First-principles data

formula, space group, case, method, remark, result
amorphous SiO2 with 4.1 F per nm², -, "etch step (*O)SiF3 + H(g) → *O• + SiHF3(g) (H• breaking the last Si-O back bond, from the Si side; once the site has reacted with 2 HF), at a site where one Si atom starts bonded to F at 1.56, F at 1.57, F at 1.57, O at 1.60 Å, 1.45 nm² cell", r2SCAN+rVV10, "this method missed its lab check on barriers; one patch of a glass that a learned potential made; one site of one small amorphous model; other bonds change too; semilocal DFT tends to lower or remove radicals' barriers; the surface is metastable, as it has a lower form", "E_a from the adsorbed state 1.94 eV; relative energy of the transition state, with the separated reactants as zero 1.85 eV; reverse reaction barrier with an intermediate as the initial state 1.46 eV; E_a,overall (largest rise from any state to a later one, incl. desorption) 2.31 eV"
aqueous Hf–N bond scission via acid hydrolysis with H3O⁺ in a Hf(OH)3-NH2 cluster representing the oxidized surface of hafnium nitride, -, "3 further explicit waters, etchant at 1 mol/L, hydrolysis", ωB97M-V/C-PCM//B3LYP-D4, "this method missed its lab check; the metal has fewer neighbors than in many solids, so may react far more easily than its film; the metal may hold too few waters; ωB97M-V's barriers on metals are below measured ones", largest free energy barrier at 25 °C measured from the reactants or any preceding minimum 49.3 kJ/mol; log10 of the Eyring rate constant per bond (s⁻¹) at 25 °C and 1 M etchant 4.2
CHCCHCC(ads) → CHCCCC(ads) + H(ads) on RuAl(110) with mixed Al/Ru termination, -, -, harmonic transition-state theory on RPBE//rev-vdW-DF2, -, lg(k_fwd/s⁻¹) at 200 °C -1.1; lg(k_fwd/s⁻¹) at 300 °C 1.5; lg(k_fwd/s⁻¹) at 400 °C 3.3; log10 of the backward rate constant in site⁻¹ s⁻¹ at 300 °C and unit coverages 6.3
zircon-type HfSiO4, -, "Si_Hf-H_i pair, charge 0, spin 1/2, about C1 symmetry, nucleus: Hf with 8 O at 2.07 to 2.27 Å, 6.97 Å from the atom with the most spin", HSE, this charge is never the stable one, atomic spin population (Voronoi partitioning) 0.001 electrons; integrated d spin density inside the atomic PAW sphere 0.001 electrons
Hf substituting for Ga near the a-HfO2/a-InGaZnO4 interface, -, "1.1 Å into the amorphous InGaZnO4 from interface 1, at a site bonded to 5 O", TASK, one site in one model; shallow levels aren't counted, stable charge state q for any E_F in the a-InGaZnO4 gap 1 e
InP, F-43m, "C substituting for In at the In core of a 30° Shockley partial, Burgers vector 1/6⟨112⟩, line along ⟨110⟩, glide plane (111), core structure: glide set, with its core atoms paired along the line, one defect per 16.7 Å of line", r²SCAN, -, "C nearest-neighbour distance at the dislocation core (q = +1) 1.83 Å; Loewdin partial charge of the carbon atom at the dislocation core, for overall defect charge +1 -0.70 e; core-centre distance of the minimum-energy site, charge +1 0.9 Å; excess Voronoi volume, in the undecorated dislocation core, of the lowest-energy site for defect charge +1 5.0 %"
"atomic N adsorbed on bare Si(111), with adatoms and rest atoms (2×2)", -, coverage 0.65 per nm², ωB97M-V//r2SCAN+rVV10, the same calculation in r2SCAN+rVV10 missed its lab check, E_ads (negative for stable adsorption) -5.19 eV; adsorption energy with respect to 1/2 N2(g) -0.18 eV
wurtzite GaN, -, "Cd_Ga-F_i pair, in its lowest form at each charge", HSE, not checked against measurements, "lowest eigenvalue of the elastic dipole tensor in charge state -1, with the Fermi level at the VBM (positive for lattice expansion) 19.0 eV; middle eigenvalue of the elastic dipole tensor, charge state -1, E_F at the valence band maximum (positive for lattice expansion) 19.5 eV; maximum eigenvalue of the elastic dipole tensor P_ij for q = -1 and E_F = E_VBM (positive = expansive) 22.8 eV"